Calculated properties

Ge2SbGaTe5 (P3m1), -1.2% [0001] uniaxial strain
functional: rev-vdW-DF2
lattice parameter a: 4.210 angstrom
c lattice constant: 16.57 angstrom
calculated density: 6.364 g/cc
average nearest-neighbor distance: 2.929 angstrom
minimum distance from Sb to its nearest neighbors: 3.003 angstrom
longest Sb bond length in the first coordination shell: 3.188 angstrom

β-SnF2, +2% axial strain along [100] at fixed cross-section
functional: rev-vdW-DF2
E(ε) − E(0): -0.254 meV per atom
σ (uniaxial, tension positive): 0.362 GPa

TiTa2W2Cr (C2/m)
functional: SevenNet-l3i5 (machine-learned potential)
lowest Γ-point phonon frequency excluding acoustic modes (imaginary reported as negative): 92.19 cm⁻¹

Zn4S2SeTe (P3m1), +3% uniaxial strain along [0001]
functional: HSE06@PBE
theoretical minimum direct band gap: 0.994 eV

ordered Sc0.5In0.5N (P3m1), ε_biax = -2% in the (0001) plane
functional: PBEsol
lowest Γ-point phonon frequency excluding acoustic modes (imaginary reported as negative): 110.6 cm⁻¹
orientationally averaged electronic relative permittivity εr,∞: 6.819

HfZrV2Si4 (Pm), same cell size and shape as HfZrTi2Si4
functional: LDA
DOS within ~0.2 eV of EF: 0.655 states/eV per atom

Sc2Ge2Te5 (P-3m1), ε_biax = +3% in the (0001) plane
functional: LDA
theoretical energy gap: 0.64 eV

SnGe4SiN8 (Pm), -2.4% [100] uniaxial strain
functional: PBEsol
lattice parameter a: 7.867 angstrom
lattice constant b: 3.115 angstrom
c lattice constant: 8.173 angstrom
calculated density: 5.194 g/cc
average nearest-neighbor distance: 1.819 angstrom
minimum distance from Ge to its nearest neighbors: 1.806 angstrom

ordered Ga0.5Al0.5N (P3m1), -0.75% [0001] uniaxial strain
functional: PBE
theoretical minimum direct band gap: 2.605 eV

FeAu7 (Im-3m)
functional: EAM (force field)
volume per atom: 16.3 Å3/atom

TiRhCu2Al8 (P422)
functional: rSCAN
remark: doubtful: it includes the strain energy of another functional's geometry
heat of formation: -0.23 eV atom⁻¹

YCo3B2 (P6/mmm), ε_biax = +3% in the (0001) plane, all other strains zero
functional: PBE
DOS within ~0.2 eV of EF: 0.588 states/eV per atom
E(ε) − E(0): 26.40 meV per atom
⟨σ∥⟩ (tension positive): 12.31 GPa